Computed values

With BEEF-vdW, we obtain for Al4Ti3C6 (R-3m) a DOS within ~0.4 eV of E_F of 0.172 states/eV per atom. With HSE06 hybrid DFT, we obtain for Hf substituting for Ti in geikielite (MgTiO3) (R-3) (7.14% Hf) a calculated largest energy gap near the Fermi level of 5.354 eV and a calculated HOMO-LUMO gap of 5.354 eV. Measurements on undoped MgTiO3 (geikielite, R-3) find a band gap of 3.7 eV. Calculations on Cd substituting for Y (site 2 of 2) in CaY2ZrO6 (R3) (1 in 8) with r2SCAN-L yield a net spin magnetisation per cell of 1 μB and a highest spin moment of any atom of 0.159 μB. Calculations on Zn incorporated on the Ga sublattice in Ga2Ru3La5 (I213) (on 1 of 8 sublattice sites) with r2SCAN+D3(BJ)-ATM yield a substitution energy E_sub of 0.63 eV. Calculations on Rb3SbF6 (R3) with HSE06 hybrid DFT yield a calculated largest energy gap near the Fermi level of 5.671 eV and a calculated HOMO-LUMO gap of 5.671 eV. With HSE06 hybrid DFT, we obtain for the (110) surface of Au8Ag3In2 (Cmmm) (21.0 Å film) a DOS within ~0.2 eV of E_F of 0.250 states/eV per atom. Calculations on a neutral vacant N site (next to 1 Ge and 3 Si) in ordered Sn0.5GeSi1.5N4 (R-3m) (28 atoms per supercell, pure elements as reference) with HSE06 hybrid DFT (remark: doubtful: it includes the strain energy of another functional's geometry) yield a defect formation energy of 4.07 eV. Calculations on neutral Ca on the Ba site in Ca3Sr2Ba2 (R-3m) (28-atom host supercell) with HISS yield a DOS within ~0.4 eV of E_F of 1.187 states/eV per atom.